Within HSE06 hybrid DFT, LaCuMgS3(001) surface in P21/m, #11 (outermost layer S, subsurface MgS, from the bulk band edges) is found to have an electron affinity (EA) of 3.90 eV.